DFT results

Calculations on the initial uptake of tricarbonyl(trimethylenemethane)ruthenium after the inhibitor bis(dimethylamino)dimethylsilane (100 Pa; a layer with a one-molecule gap in each cell wherever it stays, which leaves SiOCH with none) on (100) face of Cu2O with 5.6 bridging OH groups per square nanometer, as a model of natively oxidized copper, against methylated amorphous SiO2 with 2.8 Si-CH3 and 1.4 OH groups per square nanometer, as a model of SiOCH (precursor pressure of 10 Pa) with transition-state theory on rev-vdW-DF2//r2SCAN+rVV10 (no better than guessing on published processes) (remark: this method missed its lab check on sticking probabilities; first steps on ideal surfaces, not a film's selectivity; one patch of a glass that a learned potential made; the limits are for a further step that takes 1 s or no time; the slab may have a lower form; this approach missed its lab check on selectivity; uptake on SiOCH may be too low; uptake on oxidised Cu is rough) yield a log₁₀ of uptake rate on oxidized Cu over SiOCH (lower limit, 150 °C) of -5.0, a log₁₀ of uptake rate on oxidized Cu over SiOCH (lower limit, 250 °C) of -5.0, a log₁₀ of uptake rate on oxidized Cu over SiOCH (lower limit, 350 °C) of -4.3, a log10 of the oxidized-Cu/SiOCH uptake rate ratio, upper limit, at 150 °C of 1.2, a log10 of the oxidized-Cu/SiOCH uptake rate ratio, upper limit, at 250 °C of 3.1 and a log10 of the oxidized-Cu/SiOCH uptake rate ratio, upper limit, at 350 °C of 4.7.